PET-OMat-S (machine-learned potential) predicts that a Ga atom occupying a Cd lattice site in ordered Cd0.5Hg0.5S (I-42d) (1 in every 8 substituted) has a substitution energy of -0.1 eV.